When cubic B6Ga2Ni21 (Fm-3m) is calculated with DFT (r2SCAN), the atomic volume is 9.6 Å3/atom.
We ran DFT (r2SCAN) on triclinic C16CoTa8Ti7 (P-1) and found that its atomic volume is 10.6 Å3/atom.
When rhombohedral AsInSZn (R3m) is calculated with r²SCAN+rVV10, the atomic volume is 24.0 Å3/atom.
We ran DFT (r2SCAN) on tetragonal As16Be8Si4Sn3W (I-4) and found that its atomic volume is 20.4 Å3/atom.
We ran r²SCAN+rVV10 on Mg2Al2Te2S3 (P-3m1) and found that its atomic volume is 24.0 Å3/atom.
When rhombohedral Bi3S4 (R-3m) is calculated with r²SCAN+D4, the atomic volume is 26.4 Å3/atom.
When monoclinic Bi2O4Sr (C2/m) is calculated with HSE06+D3, the atomic volume is 17.2 Å3/atom.
We ran hybrid DFT (HSE06) on HfV2O6 (C2/m) and found that its atomic volume is 13.6 Å3/atom.